Computed values

AgAu2Mn [I-4m2], Ni on the Ag site, 1-in-9 replacement by PET-OMat-S (machine-learned potential) => energy of substitution 0.00 eV
NiBa2Te4O10Cl2 [P-1], As on the O site (site 5 of 5), 1-in-20 replacement by BEEF-vdW (remark: doubtful: it includes the strain energy of another functional's geometry) => energy of substitution 4.31 eV
B2 AlCo, Zn on the Al site, 1-in-16 replacement by PET-MAD-S 1.6 (machine-learned potential) => energy of substitution 1.23 eV
BiAlS2 [C2/m], Sn on the Al site, 1-in-8 replacement by HSE (remark: doubtful) => energy of substitution 2.41 eV
RhV3Ta2 [P63/mmc], Hf on the Ta site, 1-in-12 replacement by r2SCAN+SOC => energy of substitution -0.12 eV
1T-HfS2, Rh on the Hf site, 1-in-9 replacement by rVV10 => energy of substitution 4.44 eV
TiRh3 [Pm-3m], Hf substituting for Ti, 1 in 8 by N12 (remark: doubtful: it includes the strain energy of another functional's geometry) => energy of substitution -0.46 eV
Ti2S3 [R-3], P substituting for S, 1 in 18 by GGA-PBEsol => energy of substitution 1.38 eV
Cu2CaSi [P63/mmc], Pt on the Cu site, 1-in-16 replacement by r2SCAN+D3(BJ) => energy of substitution -1.22 eV
Heusler Ru2MnSb, Fe on the Mn site, 1-in-8 replacement by revTPSS (remark: doubtful: it includes the strain energy of another functional's geometry) => energy of substitution 0.43 eV
GaFe4Sc [F-43m], Co on the Fe site, 1-in-16 replacement by r²SCAN => energy of substitution -0.38 eV
hcp Fe [P63/mmc], As substituting for Fe, 1 in 36 by GGA-PBEsol (remark: doubtful: it relaxed to a cell whose proportions differ from the given one's by over 8%) => energy of substitution 0.04 eV
Al2ZnTi5 [C2/m], Sn on the Al site, 1-in-8 replacement by r2SCAN+rVV10+SOC => energy of substitution 0.26 eV
SnCa2O4 [Pbam], Na on the Sn site, 1-in-4 replacement by GGA-PBEsol => energy of substitution 6.85 eV
FeZr5Sb3 [P63/mcm], Sn on the Sb site, 1-in-12 replacement by HSE (remark: doubtful: it includes the strain energy of another functional's geometry) => energy of substitution 0.59 eV
In7P6As [Imm2], Ge substituting for P (site 3 of 3), 1 in 12 by HSE => energy of substitution 1.84 eV
RuAl5 [I4/mcm], Pd substituting for Ru, 1 in 8 by PET-MAD-S 1.6 (machine-learned potential) => energy of substitution -0.16 eV
SrPd2Bi2 [P-1], Sb substituting for Bi (5-fold site), 1 in 12 by HSE => energy of substitution -0.56 eV
AlB2-type ScB2, Pb on the Sc site, 1-in-8 replacement by LAK (remark: doubtful: it includes the strain energy of another functional's geometry) => energy of substitution 6.48 eV
PtCaGeSi2 [I4mm], As on the Ge site, 1-in-9 replacement by GGA-PBEsol => energy of substitution -0.06 eV
Ba2LaIrO6 [R-3], F substituting for O, 1 in 18 by GGA-PBEsol => energy of substitution -1.08 eV
TaNi6Ga [P4/mmm], W substituting for Ta, 1 in 4 by r2SCAN+SOC (remark: doubtful: it includes the strain energy of another functional's geometry) => energy of substitution 1.37 eV
Sc6SeS5 [C2/m], O on the S site (site 2 of 3), 1-in-20 replacement by GGA-PBEsol => energy of substitution -0.73 eV
Ti2K2O5 [C2/m], P on the O site (next to 1 Ti), 1-in-20 replacement by WC (remark: doubtful: it includes the strain energy of another functional's geometry) => energy of substitution 6.01 eV
Ti2ZrHfN4 [P4mm], Nb on the Ti site (site 2 of 2), 1-in-8 replacement by r²SCAN => energy of substitution 1.36 eV
chalcostibite CuSbS2, Au on the Sb site, 1-in-8 replacement by PET-OMAD-S (machine-learned potential) => energy of substitution 1.30 eV
hexagonal SnPt, Fe on the Pt site, 1-in-16 replacement by vdW-DF-cx (remark: doubtful: it includes the strain energy of another functional's geometry) => energy of substitution 1.46 eV
SnTe2 [P63mc], Sb on the Te site (site 1 of 2), 1-in-16 replacement by LDA (remark: doubtful: it includes the strain energy of another functional's geometry) => energy of substitution 0.17 eV
PtS [P42/m], Ir on the Pt site (site 1 of 3), 1-in-16 replacement by GGA-PBEsol => energy of substitution 1.53 eV
Ga3Al4N7 [Cm], Zn substituting for Ga (site 1 of 3), 1 in 6 by vdW-DF2 (remark: doubtful: it includes the strain energy of another functional's geometry) => energy of substitution 1.80 eV
SnZrNb2S8 [P3m1], Cu substituting for Sn, 1 in 4 by r2SCAN+D3(BJ) => energy of substitution 2.24 eV
AgIBr2 [C2/m], Zn on the Ag site, 1-in-8 replacement by HSE => energy of substitution -0.11 eV